{"compound": "hydroxylated monoclinic HfO2(-111), with 2.3 terminal OH and 2.3 bridging OH per nm²", "system": "surface Hf atom (bonded to 6 O, and to O of the adsorbate; 1.6 Å below the adsorbate-free surface's top heavy atom; one of 2 alike) beside the adsorbed product of the step O-H* + VO(OiPr)3 → O-VO(OiPr)2* + iPrOH, coverage 0.76 per nm²", "method": "HSE06 ΔSCF on r²SCAN+rVV10 geometries", "remark": "its lab check passed, but had no case like this; its calibration, in a metal, may not carry over; the product may have lower forms; less sure for a transition metal in a compound", "Hf 4f7/2 BE (vs. E_vac of the adsorbate-free surface, one-point calibration to experiment) [eV]": 21.46}
{"compound": "amorphous indium gallium zinc oxide with an atomic ratio of In:Ga:Zn = 2:1:2", "system": "Ga atom (bonded to 4 O; 3.65 Å from the defect) at an O vacancy (charge +2; the missing O was bonded to 2 In and 1 Ga; nearest metals Ga at 2.0 Å, In at 2.4 Å, In at 2.4 Å, Zn at 3.1 Å and Ga at 3.3 Å)", "method": "r²SCAN", "remark": "such values missed their lab check; a learned potential made the glass; the sign means little, as η is near 1", "gallium-71 quadrupolar coupling C_Q [MHz]": 7.4, "asymmetry parameter η of the electric field gradient tensor": 0.94}
{"compound": "C vacancy near the interface of SiO₂ on the (11̄00) face of 4H-SiC", "system": "on the 4H-SiC side, 2.0 Å from interface 1, site with 4 Si nearest neighbors", "method": "HISS", "remark": "one site in one model; the defect moves or rebonds away from this site; includes a wider rearrangement of the stack; the same calculation in HSE06 missed its lab check", "effective correlation energy U for defect charge q = +1 [eV]": 0.69}
{"compound": "rutile TiO2", "space_group": "P42/mnm", "system": "Tc on Ti's site, net spin 1 μB at charge +2 and 2 μB at charge +1", "method": "HISS + one-dimensional multiphonon theory with HSE06 coupling", "remark": "depends on the cell's size; the host also self-traps holes; depends on where the coupling is taken; such values missed their lab check badly, and real capture can be far faster", "hole trapping cross-section at 300 K, direct multiphonon mechanism, trap charge +1 before capture [cm²]": 6.6e-16}
{"compound": "Cu_Si substitutional defect at the coincidence-site-lattice interface of Si-terminated CoSi₂(111) and Ti(0001)", "system": "most open Si site, substitutional, solute density 1 per 0.86 nm², matching ratio 7:12 surface cells, θ = 10.9°, Ti strain of -2.2% and -2.2%", "method": "r²SCAN", "remark": "not checked against measurements; an idealized interface, with no sites tried inside the Ti; the partner has distorted; the host has moments that may be an artifact; the interface was relaxed in a higher electronic state", "impurity segregation energy with respect to a substitutional lattice site in bulk CoSi₂ (negative if bound) [eV]": -0.26}
{"compound": "O₂_i molecule in a-In-Ga-Zn-O at an In:Ga:Zn atomic ratio of 3:2:1", "system": "averaged over sites lining the voids", "method": "HISS", "remark": "a learned potential made the glass; not checked against measurements; it may sooner change its charge at most sites; a lower hop is often missed; one hop doesn't show how mobile it is; the sites that gave a value needn't be typical", "minimum energy barrier for one O₂ hop to another site at charge 0 [eV]": 1.98}
{"compound": "wurtzite GaN", "space_group": "P63mc", "system": "B on Ga's site next to Ca on Ga's site, charge 0, Cs symmetry, atom: the defect's B, with 3 N as neighbours", "method": "r²SCAN", "on-site force constant along the stiffest axis (all other atoms fixed) [eV/Å²]": 36.0, "intermediate principal value of the onsite force-constant tensor Φii (all other atoms clamped) [eV/Å²]": 25.7, "self-force constant along the softest principal axis with the rest of the lattice frozen [eV/Å²]": 16.1}
{"compound": "gas-phase formation of Zr(C₂H₅)₂Cl₂ and Zn(C₂H₅)Cl from Zr(C₂H₅)Cl₃ and Zn(C₂H₅)₂ via ligand exchange", "method": "ωB97X-D3(BJ)", "d(Zr-Cl) for the reacting bond of reactant 1 [Å]": 2.33, "BO_Mayer(Zr–Cl) of the reacting bond in reactant 1": 1.08, "q_Hirshfeld(Zr) in the first reactant [e]": 0.61, "reacting Zn-C bond distance in reactant 2 [Å]": 1.96, "BO_Mayer(Zn–C) of the reacting bond in reactant 2": 0.97, "charge on the zinc centre in the second reactant by Hirshfeld partitioning [e]": 0.48}
{"compound": "clean ZrN(100) surface", "system": "etch step *NH + HF(g) → F (on 1 Zr) + *NH-H (HF splitting its H-F bond; once the site has reacted with 1 HF), in-plane supercell area: 1.36 nm2", "method": "transition-state theory on r²SCAN+rVV10", "remark": "not checked against measurements; a barrierless path may exist", "log10 of the first-order rate constant in s⁻¹ for reaction of the adsorbed reactant at 25 °C": -2.9, "log10 of the first-order rate constant in s⁻¹ for reaction of the adsorbed reactant at 250 °C": 4.2, "log10 of the first-order rate constant in s⁻¹ for reaction of the adsorbed reactant at 600 °C": 8.0}
{"compound": "one H atom captured in an O vacancy in a-GaSnZnO_x (Ga:Sn:Zn = 1:2:4)", "system": "mean across sites", "method": "HSE", "remark": "a learned potential made the glass; not checked against measurements; the RPA puts such levels lower in energy; some of its traps are shallow in r2SCAN, and may ionise in a larger cell; at some sites another trap is over 1 eV lower", "(1+/1-) transition level below the conduction band [eV]": -0.34, "thermodynamic transition level ε(+1/-1) measured downwards from the CBM, after any downhill hop in each charge state [eV]": -0.50}
{"compound": "InAlP2 (P-4m2) with Ge on 3.12% of the Al sites (3.4×10²⁰ cm⁻³)", "system": "ordered alloy, periodic array of neutral dopants, at the undoped r2SCAN lattice, no spin-orbit coupling", "method": "r²SCAN", "remark": "not checked against measurements", "theoretical centre of gravity of the majority-spin impurity band in the band gap above the top of the valence band [eV]": 1.55, "theoretical lowest energy of the dopant-induced majority-spin band in the gap, referenced to the top of the valence band [eV]": 1.32, "theoretical upper edge of the majority-spin impurity band in the gap, measured from the valence band maximum [eV]": 1.63, "in-gap impurity band filling (majority spin) [%]": 95, "Ge character of the majority-spin in-gap impurity band [%]": 28, "weight on the first coordination shell of Ge of the majority-spin impurity band (IB) within the bandgap [%]": 43}
{"compound": "reactant complex (RC) of the protolysis RuCl₂(CO)₃(g) + CH₃OH(g) → Ru(CH₃O)Cl(CO)₃(g) + HCl(g)", "system": "spin-zero state", "method": "ωB97X-D3(BJ)", "Ru-Cl bond length (bond that breaks during the reaction) [Å]": 2.37, "Mayer bond order of the Ru–Cl bond broken in the reaction": 0.83, "H-O bond length (bond that breaks during the reaction) [Å]": 0.98, "Mayer bond order of the H–O bond broken in the reaction": 0.90, "Ru-O internuclear distance for the bond formed in going from reactants to products [Å]": 2.17, "Mayer bond order of the Ru–O bond formed in the reaction": 0.34}
{"compound": "interfacial diffusion of F at the Ru(0001)/TiN(111) coincidence interface with Ti-terminated TiN", "system": "16:13 supercell match, relative rotation 13.9°, with the strain (0.3% and 0.3%) applied to TiN", "method": "r²SCAN", "remark": "this method missed its lab check; an idealized interface", "E(substitutional F) − E(most stable F state there) [eV]": 0.69, "energy difference between the substitutional F–vacancy pair on Ru sites and the most stable state of F there [eV]": 1.27, "energy difference between interstitial F and the most stable state of F there [eV]": 0.00}
{"compound": "C", "space_group": "Fd-3m", "system": "F on C's site, charge -1, C3v symmetry", "method": "HSE06 at r²SCAN's lattice", "length of the defect's F-C bond [Å]": 1.315}
{"compound": "wurtzite ZnO alloyed with Be, 1 Be for Zn in 16 formula units", "system": "stress-free cell, symmetry Pm", "method": "r²SCAN+rVV10", "remark": "not checked against measurements; the wurtzite cell's phonons weren't tested", "shortest unit-cell edge [Å]": 3.191, "intermediate unit-cell length [Å]": 3.192, "longest unit-cell edge [Å]": 5.156, "V_cell/Z [Å3]": 22.75, "max. displacement from ideal site [Å]": 1.31}
{"compound": "HfSiO4", "space_group": "I41/amd", "system": "Si on Hf's site next to interstitial H, charge -1, atom: O with 2 Si at 1.66 to 1.67 Å and 1 Hf at 2.30 Å, 1.7 Å from the defect", "method": "PBEsol ΔSCF on r²SCAN geometries", "remark": "such values missed their lab check", "binding-energy shift of the O 1s photoemission peak from its position in the defect-free material [eV]": 1.15}
{"compound": "amorphous Ga-Zn oxide (Ga:Zn = 5:1)", "system": "O atom (bonded to 3 Ga; 3.14 Å from the defect) at interstitial H (charge +1; as a hydroxyl; nearest metals Ga at 2.3 Å, Ga at 2.8 Å, Ga at 2.9 Å, Zn at 2.9 Å and Ga at 3.1 Å)", "method": "r²SCAN", "remark": "not checked against measurements; a learned potential made the glass; without the cell's charged background, about 0.2 eV higher per unit of positive charge; with the core hole its sign may differ", "O 1s BE shift (initial state only) vs. mean O BE of the defect-free film [eV]": 0.12, "initial-state contribution to the O 1s binding energy shift, referenced to the same atom with no defect present [eV]": 0.00}
{"compound": "α-cristobalite SiO₂ (101) with silanol number αOH = 4.9 nm⁻² (single silanols)", "system": "intact adsorbed ethylene glycol, coverage 0.61 × 10¹⁴ cm⁻²", "method": "r²SCAN on r²SCAN+rVV10 geometries", "ΔVL on adsorption with respect to the adsorbate-free substrate [eV]": -0.50}
{"compound": "3R-molybdenum disulfide", "space_group": "R3m", "system": "interstitial Pd atom, chemical potentials referenced to the elemental phases", "method": "HSE", "remark": "a lower state may be missing; a hybrid suits this metal reservoir poorly; not checked against measurements", "ΔHf (EF = E_VBM + Eg/2) [eV]": 1.18, "ground-state defect charge for EF − EV = Eg/2 [e]": 0.00, "ΔEf(q = 0) with the Fermi energy at the VBM [eV]": 1.18}
{"compound": "hydroxylated wurtzite ZnO(0001) with a bridging OH density of 5.6 × 10¹⁴ cm⁻²", "system": "C atom (bonded to 3 H and N; one of 4 alike) of intact adsorbed SiMe2(NMe2)2, coverage 0.92 × 10¹⁴ cm⁻²", "method": "r²SCAN+rVV10", "remark": "the slab has an unscreened polarization field; a bond of the surface opens", "C-H bond length (min) [Å]": 1.09, "maximum C–H bond length [Å]": 1.10, "bond length d(C-N) [Å]": 1.48, "height z (z = 0 at the top heavy atom of the adsorbate-free surface) [Å]": 1.4}
{"compound": "amorphous GaZnO_x (Ga/Zn = 2/1)", "system": "Zn atom (neighbours O at 1.83, 1.93 and 1.95 Å; nearest metal Zn at 2.93 Å; 2.17 Å from the defect) at an O vacancy (charge +2; the missing O was bonded to 2 Ga and 1 Zn; nearest metals Zn at 2.2 Å, Ga at 2.9 Å, Ga at 3.4 Å, Ga at 3.4 Å and Zn at 3.4 Å)", "method": "LAK on r²SCAN geometries", "remark": "such values missed their lab check; a learned potential made the glass; includes a lasting rearrangement of the glass", "⁶⁷Zn C_Q [MHz]": 54.0, "asymmetry parameter η of the electric field gradient tensor": 0.30}
{"compound": "amorphous InGaZnO₄ with 6.9 OH groups/nm²", "system": "surface O atom (bonded to H and In, and to Al of the adsorbate; 0.7 Å above the adsorbate-free surface's top heavy atom) beside the adsorbed product of the step O-H* + O-AlMeCl* → (O)2AlCl* + CH4 (earlier: AlMe2Cl monomer binds at O-H and loses Me as CH4), coverage 0.86 × 10¹⁴ cm⁻²", "method": "r²SCAN ΔSCF on r²SCAN+rVV10 geometries", "remark": "its lab check passed, but had no case like this; one small patch, and a learned potential made the glass; the surface is metastable, as it has a lower form; the product may have lower forms", "O 1s BE (vs. E_vac of the adsorbate-free surface, one-point calibration to experiment) [eV]": 536.71, "oxygen 1s core-electron binding energy shift (ΔCEBE) from the same level in the substrate [eV]": 2.16, "initial-state contribution to the O 1s core-level shift relative to the substrate peak [eV]": 0.35, "final-state contribution to the O 1s core-level shift relative to the substrate peak [eV]": 1.81}
{"compound": "reaction Ir(EtCp)(cod)* → Ir(cyclo[C(CHCH3)CHCHCHCH])(cod)* + H* on Ir(111) precovered with 5.6 CO per nm²", "system": "1.61 nm² cell, cod: 1,5-cyclooctadiene", "method": "RPBE//rev-vdW-DF2", "remark": "the barrier may be too high, as the path starts above the reactants' lowest state; only an estimate, as no saddle converged; the reactant is unbound in this method, so this means little", "intrinsic activation energy of the surface step, from the adsorbed reactant [eV]": 1.23}
{"compound": "an O vacancy with added H near the interface of Al2O3 on As-terminated In0.5Ga0.5As(001)", "system": "2.8 Å into the amorphous Al2O3 from interface 1, the upper As-terminated (001) face of In0.5Ga0.5As against Al2O3", "method": "r²SCAN", "remark": "one site in one model; not checked against measurements", "hydrogen binding energy (positive when bound, relative to the free atom) for a charge-conserving reaction at q = 0 [eV]": 1.80, "binding energy with respect to free atomic hydrogen (positive if favorable) for a Fermi level at the In₀.₅Ga₀.₅As valence band edge [eV]": 2.77, "energy cost of removing the bound H as a free atom with EF at mid-gap of In₀.₅Ga₀.₅As [eV]": 2.68, "BE w.r.t. free H atom (positive = bound, EF at In₀.₅Ga₀.₅As CB edge) [eV]": 2.58}